Calculated properties

Crystal & Space group & Functional & Result \\
\hline
BaPbF$_4$ & P4/nmm, no. 129 & LAK & calculated band gap 4.66 eV \\
Co4Ag & C2 & PET-OMat-S (machine-learned potential) & energy of formation 0.25 eV/atom \\